First-principles data

gas-phase ion-pair formation e⁻ + ZrCpF → ZrF⁺ + Cp⁻ + e⁻; B2GP-PLYP-D3(BJ)//ωB97X-D3(BJ) (remark: not checked against measurements); 0 K thermochemical threshold energy: 9.69 eV
a-InGaZnO4, O vacancy (charge +1; the missing O was bonded to 2 In, 1 Ga and 1 Zn; nearest metals In at 1.8 Å, In at 2.1 Å, Ga at 2.1 Å, Zn at 2.7 Å and In at 3.1 Å); r²SCAN (remark: not checked against measurements; a learned potential made the glass); root-mean-square width of the entire electron spin resonance spectrum arising from indium, gallium and hydrogen hyperfine interactions: 283.4 mT; standard deviation of the full EPR spectrum due to In, Ga and H hyperfine splittings excluding the largest-contributing nucleus: 128.7 mT; participation ratio P of the spin distribution (~170-atom cell, whole cell = 1): 0.061
amorphous In–W mixed oxide, In:W = 14:1 in at.%; r²SCAN (remark: a learned potential made the glass; not checked against measurements); population of 4-fold In sites as a share of all In: 2 %; population of 5-fold In sites as a share of all In: 34 %; population of 6-fold In sites as a share of all In: 61 %; population of 7-fold In sites as a share of all In: 4 %
Si-terminated NbSi2(10-12) slab with B substituted at one Si site 1.9 Å below the surface; RPBE on rescaled rev-vdW-DF2 geometries (remark: the same calculation in rev-vdW-DF2 missed its lab check on pure metals); reaction energy of B-for-Si substitution by BH3 gas, with 3/2 H2(g) and solid Si as by-products: 0.56 eV; E_seg (vs. equivalent site 4.1 Å deep, negative when this site is preferred): -0.29 eV
Al/Mo(111) adlayer system with atomic Al, periodic surface cell of 1.2 square nanometres; RPBE//rev-vdW-DF2 (remark: not checked against measurements; at best metastable in rev-vdW-DF2); integral formation energy per adsorbate at 17.5 nm⁻², Al(s) reference: -0.66 eV
amorphous oxide with a metal composition of In:Ga:Zn = 2:1:3, O atom (bonded to 3 In and 1 Zn; 2.80 Å from the defect) at an O vacancy (charge +2; the missing O was bonded to 2 In and 1 Zn; nearest metals Zn at 2.1 Å, In at 2.2 Å, In at 2.3 Å, In at 3.3 Å and Zn at 3.5 Å); r²SCAN (remark: not checked against measurements; a learned potential made the glass; without the cell's charged background, about 0.2 eV higher per unit of positive charge; with the core hole its sign may differ); initial-state O 1s binding energy relative to the average for oxygen in the defect-free film: 0.07 eV; initial-state O 1s core-level binding energy shift relative to the same atom in the defect-free structure: 0.27 eV
α-quartz SiO2, Al_Si-C_Si associate, charge +1, spin 1, about C1 symmetry, nucleus: O with 1 Si at 1.61 Å and 1 Al at 1.69 Å, 3.37 Å from the atom with the most spin; HSE06; smallest-magnitude principal value of the ¹⁷O hyperfine tensor: 0.32 MHz; oxygen-17 hyperfine interaction tensor eigenvalue with the middle absolute value: 1.36 MHz; principal component of A(¹⁷O) with the largest absolute value: -23.1 MHz; core-polarization contribution to the ¹⁷O isotropic hyperfine coupling constant: 6.94 MHz
pristine W(100), one impact of a neutral 25 eV He atom, normal impact, in-plane distance from the aim point 0.77 Å for outermost-layer W and 1.23 Å for W at depth 1.5 Å, sample at 0 K, depths referenced to the topmost host atom, negative outward; r2SCAN molecular dynamics (remark: one trajectory, not a mean); increase in potential energy at t = 0.4 fs: 0.03 eV; increase in potential energy at t = 2.2 fs: 0.12 eV; increase in potential energy at t = 4.1 fs: 0.32 eV; increase in potential energy at t = 6 fs: 1.21 eV; increase in potential energy at t = 8.1 fs: 10.85 eV; increase in potential energy at t = 10.4 fs: 6.61 eV